{"formula": "monoclinic HfO₂", "sg": "P2₁/c", "case": "defect pair of a Li interstitial defect and a Hf vacancy, charge -1", "xc": "DFT-r2SCAN", "Q_O (Bader, single atom at r = 2.6 Å from the defect centre) [e]": -1.32, "mean Bader charge on 2 Hf atoms at 3.2 Å from the defect centre [e]": 2.64, "mean Bader charge on 2 Hf atoms at 3.5 Å from the defect centre [e]": 2.65, "mean Bader charge on 2 O atoms at 3.5 Å from the defect centre [e]": -1.30, "mean Bader charge on 2 O atoms at 3.6 Å from the defect centre [e]": -1.29, "Q_Hf (Bader, single atom at r = 3.6 Å from the defect centre) [e]": 2.62}
{"formula": "α-cristobalite SiO2(101) with 4.9 NH2 per nm²", "case": "O atom (bonded to N of the surface) of reacted O3 (split into H2NO (with NH2 from the slab, with no bond to the surface) and O2 (on Si)), coverage 0.61 per nm²", "xc": "r2SCAN on r2SCAN+rVV10 geometries", "remark": "one of several forms of this termination; the surface is metastable, as it has a lower form; other products may be lower; less sure, as electrons probably drifted into a level that the hole pulls down", "QTAIM charge of O in the presence of the core hole, including the hole's charge [e]": -0.25, "adsorbate's uptake of Bader electrons in response to core ionisation (overstates the charge transfer)": 0.67}
{"formula": "hexagonal La₂O₃", "case": "Cu replacing La, charge -2", "xc": "DFT-r2SCAN", "mean Bader charge on 2 O atoms at 2.0 Å from the defect centre [e]": -1.31, "Q_O (Bader, single atom at r = 2.8 Å from the defect centre) [e]": -1.42, "Q_O (Bader, single atom at r = 2.9 Å from the defect centre) [e]": -1.34, "Q_O (Bader, single atom at r = 3.2 Å from the defect centre) [e]": -1.37, "mean Bader charge on 2 O atoms at 3.4 Å from the defect centre [e]": -1.42, "mean Bader charge on 2 La atoms at 3.5 Å from the defect centre [e]": 2.08}